First-principles data

formula & symmetry & theory & G-modulus [GPa] & E-modulus [GPa] & Poisson coefficient & mass per unit volume [g cm⁻³] & B [GPa] & universal elastic anisotropy index & experiment \\
\hline
C$_{16}$H$_{16}$N$_{4}$O$_{4}$ & P$\bar{1}$, No. 2 & r2SCAN+rVV10 & 13.3 & 34.7 & 0.31 & 1.62 & 16.7 & 17 & - \\
La$_{6}$GeP$_{2}$S$_{3}$ & C2/m, No. 12 & r2SCAN+rVV10 & 45.2 & 114 & 0.26 & 5.44 & 77.4 & 1.1 & - \\
Sr$_{3}$Zn$_{4}$Si$_{2}$ & C2/m, No. 12 & r²SCAN & 29.8 & 74.1 & 0.24 & 4.42 & 45.0 & 1.5 & - \\
Ni$_{3}$Cu & Imm2, No. 44 & r²SCAN & 78.2 & 208 & 0.33 & 9.27 & 203 & 0.35 & - \\
NiAs-type chromium antimonide & P6$_{3}$/mmc, No. 194 & r²SCAN & 49.1 & 121 & 0.24 & 6.91 & 76.1 & 0.50 & density = 7.11 g/cm³ (hexagonal, 298 K) \\
CeNi$_{2}$Si$_{2}$ & I4/mmm, No. 139 & r²SCAN & 72.0 & 184 & 0.28 & 6.78 & 137 & 0.10 & - \\
Hf$_{3}$VMn$_{8}$ & P3m1, No. 156 & r²SCAN & 91.7 & 204 & 0.11 & 9.20 & 88.0 & 0.03 & - \\
CuH4P2O6 & P21/c & r²SCAN & 16.5 & 41.6 & 0.26 & 2.74 & 25.1 & 2.3 & - \\